DFT results

[r2SCAN meta-GGA] Ag1 Mg6 Sn1 (space group P-6m2): states at the Fermi level = 0.30 per eV per atom
[r2SCAN meta-GGA] Ag2 Eu1 (space group Imma): states at the Fermi level = 0.45 per eV per atom
[r2SCAN meta-GGA] Ag2 In1 Sr4 (space group R-3m): states at the Fermi level = 0.63 per eV per atom
[r2SCAN meta-GGA] Ca3Al2Ge4 (space group C2/m): states at the Fermi level = 0.022 per eV per atom
[r2SCAN meta-GGA] Ba3GaAlGe2 (space group Imm2): states at the Fermi level = 0.35 per eV per atom
[r2SCAN meta-GGA] TiRh4 (space group I4/m): states at the Fermi level = 0.66 per eV per atom
[r2SCAN meta-GGA] Ca4 Ga1 Ir1 (space group C2/c): states at the Fermi level = 0.37 per eV per atom
[r2SCAN meta-GGA] Al1 Cu4 Sc1 Zn2 (space group R-3m): states at the Fermi level = 0.38 per eV per atom
[r2SCAN meta-GGA] Sc6AuZn5 (space group Cmmm): states at the Fermi level = 0.67 per eV per atom
[r2SCAN meta-GGA] Ge1 Mg2 Ru1 (space group P63/mmc): states at the Fermi level = 0.53 per eV per atom
[r²SCAN+rVV10] As1 Ge1 Sb1 Sr2 (space group P21/m): states at the Fermi level = 0.12 per eV per atom
[r2SCAN meta-GGA] ZnInGa4 (space group C2/m): states at the Fermi level = 0.36 per eV per atom